First-principles data

Task: estimate the MS-B86bl result for the point defect In_Pd in cubic Rh7Pd in Fm-3m, No. 225 (1 in 4) (remark: doubtful: it includes the strain energy of another functional's geometry).
Answer: energy of substitution -0.66 eV

Task: estimate the HSE06+D3(BJ) result for monoclinic SnSb3Te6 in Cm, No. 8 (remark: doubtful: it includes the strain energy of another functional's geometry).
Answer: ΔHf -0.13 eV atom⁻¹

Task: estimate the r2SCAN+SOC result for a (11-20)-oriented surface of rhombohedral CaPdCuGa in R3m, No. 160 (17.1 Å film) (remark: doubtful: it includes the strain energy of another functional's geometry).
Answer: surface energy per unit area 1.14 J/m²

Task: estimate the PBEsol result for the neutral point defect Ca_Pt (12-fold site) in triclinic CaPt5Sb in P-1, No. 2 (42-atom cell, from the pure elements).
Answer: formation energy E_f -2.08 eV

Task: estimate the HSE06+D3(BJ) result for monoclinic ordered ZrTe2.5S0.5 in Pm, No. 6 (remark: doubtful: it includes the strain energy of another functional's geometry).
Answer: ΔHf -0.94 eV atom⁻¹

Q: What does r²SCAN give for the neutral point defect V_Ag in a sheet of AgBSe2 (32-atom cell, from the pure elements) (remark: doubtful: it includes the strain energy of another functional's geometry)?
A: The formation energy E_f is 0.83 eV.

Q: What does HSE06 give for the point defect Ba_Ca in hexagonal Sr3Ca2Sb3 in P63/mcm, No. 193 (1 in 8)?
A: The DOS within ~0.4 eV of EF is 0.239 states/eV per atom.

Task: estimate the r2SCAN+SOC result for a (010)-oriented surface of monoclinic PdAuBi4 in P21/c, No. 14 (13.6 Å film).
Answer: workfunction 4.09 eV

Q: What does PBEsol give for the neutral point defect V_Cs in monoclinic CsMgInAs2 in C2/m, No. 12 (30-atom cell, from the pure elements)?
A: The formation energy E_f is 2.49 eV.

Task: estimate the HSE06 result for WV2O6 in P42/mnm (remark: doubtful).
Answer: calculated E_gap 1.13 eV

Task: estimate the optB88-vdW result for a (100)-oriented surface of orthorhombic Cd2HgTe3 in Pmn21, No. 31 (6.9 Å film) (remark: doubtful: it includes the strain energy of another functional's geometry).
Answer: surface energy per unit area 0.31 J/m²

Q: What does mBEEF give for a nanosheet of monoclinic LiSO3F in C2/m, No. 12 (1 layer)?
A: The calculated min. direct gap is 6.903 eV.

Task: estimate the HISS result for a (110)-oriented surface of tetragonal MoCu in P4/mmm, No. 123 (3.6 Å film).
Answer: DOS within ~0.2 eV of EF 0.362 states/eV per atom

Q: What does PET-OMAD-S (machine-learned potential) give for Sn substituting for As in Si3As4 in P-43m (1 in 16)?
A: The energy of substitution is 0.86 eV.

Task: estimate the r²SCAN result for the (100) surface of CaZn2AlSi in I-4m2 (8.0 Å film).
Answer: surface energy per unit area 0.95 J/m²

Q: What does r²SCAN give for the point defect Ni_Au (4-fold site) in orthorhombic BaAu2GaAl in Cmme, No. 67 (1 in 12)?
A: The energy of substitution is 1.02 eV.